{"compound": "pyrochlore Tl2Mn2O7", "system": "share: 10", "measured": "optical gap 1.6 eV (pyrochlore, 295 K, onset of optical conductivity, with absorption tail below, reflectance)", "method": "HSE06 with 10% exact exchange", "Eg (HSE06, α = 10%) [eV]": 0.00}